Simulation summary

PBEsol on HSE06 geometries predicts that Au on Si's site next to interstitial Cr in diamond cubic Si (Fd-3m) (charge -1, spin 2, about Cs symmetry, nucleus: Cr with 9 Si at 2.48 to 2.80 Å and 1 Au at 2.59 Å, part of the defect and with the most spin) (remark: not checked against measurements; not a gapped ground state in this method; sensitive to the k-mesh; rough, as it's sensitive to the k-mesh; the sign means little, as η is near 1) has a quadrupole coupling eQVzz/h of ⁵³Cr of -3.29 MHz.

r2SCAN on HSE06 geometries predicts that the Cr_La defect in hexagonal lanthanum oxide (charge 0, spin 3/2, about Cs symmetry, nucleus: Cr with 4 O at 1.86 to 1.94 Å, part of the defect and with the most spin) (remark: not checked against measurements) has a quadrupole coupling eQVzz/h of ⁵³Cr of -22.1 MHz.

r2SCAN on HSE06 geometries predicts that the Cr_Si defect in zinc-blende SiGe (an ordered alloy, charge 0, spin 1, about Td symmetry, nucleus: Cr with 4 Ge at 2.48 Å, part of the defect and with the most spin) (remark: not checked against measurements; may be spin-contaminated) has a quadrupole coupling eQVzz/h of ⁵³Cr of 0.00 MHz.